Crystal & Symmetry & System & Theory & Remark & Result \\
\hline
hydroxylated anatase TiO2(001), with 4.7 terminal OH per nm² & - & C atom (in C5H5Mg; bonded to H, 2 C and Mg; one of 5 alike) of the adsorbed product of the step O-H* + MgCp2 → O-Mg(C5H5)* + CpH, coverage 0.78 per nm² & HSE06 ΔSCF on r2SCAN+rVV10 geometries & not checked against measurements; the real surface's full reconstruction is left out; the product may have lower forms & core-level C 1s binding-energy shift (relative to C bonded to H, 2 C and Mg in gaseous MgCp2) -1.27 eV \\
OH-terminated α-cristobalite SiO$_{2}$(101) with 4.9 single Si-OH groups per nm² & - & band of the Si-O stretch of OH bonded to Si (the lower in wavenumber of 2 such; one mode per cell) at the reacting site after the step Zn-O-H* + HfCl4 → Zn-O-HfCl3* + HCl (earlier: ZnMe2 binds at O-H and loses Me as CH4, then H2O replaces the grafted group's Me with OH, releasing CH4), 1.6 nm² cell & r2SCAN+rVV10 & not checked against measurements; the product may have lower forms & infrared intensity (per cell, field normal to the surface) 49 km/mol \\
OsAl & Pm$\bar{3}$m & free-standing [100] nanowire (d = 1.17 nm), 24 atoms per repeat, as Al12Os12, 300 K, current along the wire & RPBE on rescaled r2SCAN geometries & not checked against measurements; functionals differ widely on its moments & ballistic conductance 12.4 G₀; ballistic conductance per cross-sectional area 0.868 ×10¹⁵ S/m²; ratio to the bulk's ballistic conductance per area 0.704; ratio to the bulk's conductivity (at the same constant relaxation time) 0.402; share of the ballistic conductance in the majority spin channel 48 % \\
CH$_{3}$/Si(111) (1 ML, atop) & - & surface C atom (bonded to 3 H, and to F of the adsorbate; 2.5 Å above the adsorbate-free surface's top heavy atom) beside reacted ClF3 (split into ClF (with no bond to the surface), CH3F (with CH3 from the slab, with no bond to the surface) and F (on Si)), coverage 0.87 per nm² & PBEsol ΔSCF on r2SCAN+rVV10 geometries & other products may be lower & core-level C 1s binding energy (from the vacuum level of the adsorbate-free surface, calibrated to one measured line) 291.86 eV \\
OH-terminated amorphous HfO$_{2}$ (6.7 OH nm⁻²) & - & F atom (bonded to Ta, and to Hf of the surface; F-Ta 2.05 Å, F-surface Hf 2.15 Å) of intact adsorbed TaF5, coverage 0.84 per nm² & r2SCAN ΔSCF on r2SCAN+rVV10 geometries & not checked against measurements; one small patch, and a learned potential made the glass & core-level F 1s binding-energy shift (relative to F bonded to Ta in gaseous TaF5, a mean over 5 such atoms) -2.69 eV; initial-state part of the F 1s shift (relative to F bonded to Ta in gaseous TaF5, a mean over 5 such atoms) -1.29 eV; final-state (screening) part of the F 1s shift (relative to F bonded to Ta in gaseous TaF5, a mean over 5 such atoms) -1.40 eV \\
antimony interstitial in amorphous Ru$_{70}$Ta$_{30}$ & - & relaxed from the largest voids, mean over sites & PBEsol on r2SCAN geometries & not checked against measurements; a learned potential made the glass & solution energy (against bulk Sb) 0.22 eV \\
gaseous CoCp(py) & - & name: (cyclopentadienyl)(pyridine)cobalt & G0W0@ωB97X-D3(BJ)//ωB97X-D3(BJ) & not checked against measurements & binding energy of occupied level 1 (counted from the highest, with levels of like energy grouped) 5.3 eV; binding energy of occupied level 2 (counted from the highest, with levels of like energy grouped) 5.6 eV; binding energy of occupied level 3 (counted from the highest, with levels of like energy grouped) 6.3 eV; binding energy of occupied level 4 (counted from the highest, with levels of like energy grouped) 6.3 eV; binding energy of occupied level 5 (counted from the highest, with levels of like energy grouped) 7.1 eV; binding energy of occupied level 6 (counted from the highest, with levels of like energy grouped) 7.4 eV \\
the reaction CH3CH* → CH3* + CH* on Si/Ti-terminated C54-TiSi2(131) (axes a < b < c) & - & - & harmonic transition-state theory on rev-vdW-DF2 & this method missed its lab check on barriers & log10 of the forward rate constant in s⁻¹ (200 °C) 0.1; log10 of the forward rate constant in s⁻¹ (300 °C) 2.5; log10 of the forward rate constant in s⁻¹ (400 °C) 4.1; log10 of the backward rate constant in s⁻¹ (300 °C, per site at unit coverages) 3.1 \\